Compound, System, Theory, Remark, Result
NO adsorbed on TiN(100) exposing both N and Ti atoms, -, optB88-vdW//rev-vdW-DF2, the same calculation in rev-vdW-DF2 missed its lab check, "adsorption energy E_ads (negative = bound) -2.00 eV; ΔEf (vs. NH3(g), H2O(g), H2(g)) 2.10 eV"
SiCl4 adsorbed on a free monolayer of MoS2, "coverage 0.72 per nm², intact", RPA@PBEsol//r2SCAN+rVV10, not checked against measurements, adsorption energy (negative if bound) -0.33 eV